Simulation summary

We ran PBE on Au3 Cu1 Sn4 (space group P2/m) and found that its ΔHf is -0.15 eV/atom.
When K1 Nb2 O6 Rb1 (space group P4mm) (1/1 superlattice) is calculated with MACE-MPA-0 (machine-learned potential), the ΔHf is -2.56 eV/atom.
When C4 Nb1 Si2 Ta1 (space group P3m1) (2/2 superlattice) is calculated with PBEsol, the ΔHf is 0.13 eV/atom.
When TiPdCdZn (space group Pmm2) is calculated with PBEsol, the ΔHf is -0.22 eV/atom.